compound, case, functional, remark, result
bare W(110) surface, "reaction Ta(NtBu)(NMe2)3 → C10H26N4Ta* + H* (by C-H scission; Ta(NtBu)(NMe2)3 = (tert-butylimido)tris(dimethylamido)tantalum) at a full inhibitor layer of aniline (bound by aniline → C6H6N* + ½ H2; 2.7 per nm²), less one molecule per cell,, supercell area of 1.48 nm²", rev-vdW-DF2//r2SCAN+rVV10, not checked against measurements, "TS energy relative to separated reactants -0.28 eV; ΔETS, inhibited minus uninhibited surface, each at its best site 3.10 eV; final-state energy with products adsorbed, relative to reactants at infinite separation -1.15 eV"
bare Ru(0001), "reaction Ir(acac)3 → C15H20IrO6* + H* (by C-H scission; Ir(acac)3 = tris(acetylacetonato)iridium), 1.57 nm² cell", RPBE//r2SCAN+rVV10, r2SCAN+rVV10 missed its lab check on barriers, TS energy relative to separated reactants 1.74 eV
amorphous SiO2 surface with an OH density of 4.1 nm⁻², "reaction O-[C3H9Si]* + Co(iPr-amd)2 → O-Co(iPr-amd)* + [C3H9Si]iPr-amd (Co(iPr-amd)2 = bis(N,N'-diisopropylacetamidinato)cobalt) at a full inhibitor layer of (dimethylamino)trimethylsilane (bound by SiMe3(NMe2) + H* → SiC3H9* + C2H7N; 2.8 per nm²), supercell area of 1.45 nm²", r2SCAN+rVV10, "not checked against measurements; a higher saddle may lie on the way; from a constrained structure, not a true saddle; one patch of a glass that a learned potential made; the slab has a lower form", TS energy relative to separated reactants 2.03 eV; ΔE‡ (from the adsorbed state) 2.83 eV
bare Cu(111), "reaction Ru(EtCp)2 → C14H17Ru* + H* (by C-H scission; Ru(EtCp)2 = bis(ethylcyclopentadienyl)ruthenium) at a full inhibitor layer of p-toluidine (bound by toluidine → C7H8N* + ½ H2; 4.0 per nm²), 1.48 nm² cell", r2SCAN+rVV10, not checked against measurements, "TS energy relative to separated reactants 2.07 eV; ΔE‡ (from the adsorbed state) 2.70 eV; ΔETS, inhibited minus uninhibited surface, each at its best site 2.11 eV; final-state energy with products adsorbed, relative to reactants at infinite separation 1.31 eV"
clean (100)-oriented TiN surface, "reaction [C6H5N]H* + ZnEt2 → [C6H5N]ZnEt* + C2H6 (ZnEt2 = diethylzinc) at a full inhibitor layer of aniline (bound by aniline → C6H6N* + ½ H2; 4.5 per nm²), less one molecule per cell,, supercell area of 1.78 nm²", rev-vdW-DF2//r2SCAN+rVV10, not checked against measurements, TS energy relative to separated reactants 1.04 eV; overall energy change of reaction from isolated reactants to isolated products -1.16 eV
amorphous Al2O3 surface with an OH density of 7.2 nm⁻², "reaction SiH3Cl → SiH3* + Cl* (with one of the surface's OH pulled off it and onto the Si in the product's settled form, so that the unit has no bond to the surface), supercell area of 1.11 nm²", r2SCAN+rVV10, this method missed its lab check on barriers; a lower path may exist; one patch of a glass that a learned potential made; the slab has a lower form, TS energy relative to separated reactants 0.17 eV
"hydroxylated monoclinic HfO2(-111), with 2.3 terminal OH and 2.3 bridging OH per nm²", "reaction O-[C3H9Si]* + MoO2Cl2 → O-MoO2Cl* + [C3H9Si]Cl at a full inhibitor layer of (dimethylamino)trimethylsilane (bound by SiMe3(NMe2) + H* → SiC3H9* + C2H7N; 3.1 per nm²), 1.31 nm² cell", HSE06-D3(BJ)//r2SCAN+rVV10, not checked against measurements; an unconfirmed saddle, TS energy relative to separated reactants 0.33 eV; ΔE‡ (from the adsorbed state) 0.85 eV
"bare cubic TaN(100), distorted", "reaction [C2H5O]* + Hf(NMe2)4 → NMe2* + [C2H5O]Hf(NMe2)3 (Hf(NMe2)4 = tetrakis(dimethylamido)hafnium) at a full inhibitor layer of ethanol (bound by EtOH → C2H5O* + ½ H2; 7.8 per nm²), supercell area of 1.54 nm²", r2SCAN+rVV10, "not checked against measurements; a structure isn't fully relaxed; a surface atom is drawn up, over an unknown barrier; from a constrained structure, not a true saddle; its electronic state is in doubt; the ideal slab's distortion is peculiar to this cell", TS energy relative to separated reactants 3.41 eV; ΔE‡ (from the adsorbed state) 3.99 eV
"amorphous Si3N4 film surface with NH2 and NH site densities of 4.3 and 4.3 nm⁻², respectively", "reaction [C8H17O3P]H* + HfCl4 → [C8H17O3P]HfCl3* + HCl at a full inhibitor layer of octylphosphonic acid (bound by OctPO3H2 + NH2* → PC8H18O3* + NH3; 4.3 per nm²), supercell area of 1.16 nm²", ωB97M-V//r2SCAN+rVV10, "not checked against measurements; from a constrained structure, not a true saddle; its edge-sharing tetrahedra may be unusually reactive; one patch of a glass that a learned potential made; the slab has a lower form; the top may be a constrained point on the way into the layer", TS energy relative to separated reactants 0.71 eV